Calculated properties

According to r²SCAN+rVV10, Y2GeTe4 [#62] has a formation energy per atom of -1.15 eV per atom.
According to r2SCAN, AlGe3N5 [Pna21] has a mass density of 4.79 g/cm³, an energy above the convex hull of competing phases of 54 meV atom⁻¹ and a cohesive energy Ec of 4.79 eV per atom.
According to r²SCAN+rVV10, In2SiO3 [Cmc21] has an atomic volume of 18.0 A^3/atom.
According to r²SCAN+U, the (0 1 0) CuNOF4 surface [#9] has a γ_surf of 0.49 J/m2.
According to r2SCAN, MnCoGa6 [#65] has a max. atomic moment of 1.72 Bohr magnetons, a net magnetization of 0.00 T, an abs((N_↑ − N_↓)/(N_↑ + N_↓)) at EF of 0.00 % and a ferromagnetic stabilization energy relative to the lowest competing magnetic order of -45 meV per magnetic atom.
At the r2SCAN level, the (1 1 0) Rh2BeAl surface [#123] shows a γ_surf of 2.40 J/m2.
At the r²SCAN+rVV10 level, IrTaNbO7 [#33] shows a mass density of 8.33 g/cm³, an energy above the convex hull of competing phases of 58 meV atom⁻¹, a cohesive energy Ec of 6.63 eV per atom and an electronic DOS g(EF) of 0.16 per eV per atom.
At the r2SCAN level, SrPtH3 [#221] shows a theoretical band gap of 0.00 eV.
At the r2SCAN level, VW4Si3 [#140] shows a magnetic moment of 0.00 μB/atom.
According to r²SCAN+U, LiMnOsTcO6 [C2] has a formation energy per atom of -1.70 eV per atom.
At the r2SCAN level, LaF3 [#194] shows a mass density of 5.92 g/cm³, an energy above the convex hull of competing phases of 19 meV atom⁻¹ and a cohesive energy Ec of 6.13 eV per atom. In experiments on LaF3 (P-3c1), the density is 5.936 g/cm³ and the cohesive energy is 6.13 eV per atom (heats of formation).
At the r²SCAN+rVV10 level, beta-Cd3TeO6 shows a mass density of 7.18 g/cm³ and a cohesive energy Ec of 3.68 eV per atom.
According to r2SCAN, Ta3Ru5 [#55] has a shear modulus of 120 GPa and a tensile modulus of 315 GPa.
According to r2SCAN, Au3IrOF4 [#5] has an atomic volume of 15.2 A^3/atom.
According to PBEsol+DMFT at 600 K, paramagnetic, AlNb2O6 [#136] (double counting: following, bands: pbesol, kelvin: 600) has a DMFT gap in the paramagnetic phase of 0.0 eV, a DMFT mass enhancement 1/Z of 1.80, a Sommerfeld parameter γ per f.u. in dynamical mean-field theory (DMFT) of 21.1 mJ/(mol K²), a max. long-lived local moment mz (DMFT, PM phase) of 0.30 Bohr magnetons and a maximum DMFT instantaneous local moment √⟨m_z²⟩ of 1.41 Bohr magnetons.
According to r²SCAN+rVV10, TiRu2O7 [#52] has an atomic volume of 10.5 A^3/atom.